DFT results

crystal; case; method; remark; E_vac − E_CBM(bulk) at the positive polar face [eV]; bulk-referenced electron affinity (negative polarization face) [eV]
unsupported 6-cation-layer (001) slab cleaved from ferroelectric o-HfO2 (Pca21); polar axis c, with 1 × (F⁻ added on the positive face and H⁺ added on the negative face) per 26 Å² cell; r2SCAN+rVV10; "not checked against measurements; sensitive to the arrangement of H; the k-mesh can miss a band edge"; 1.76; 1.85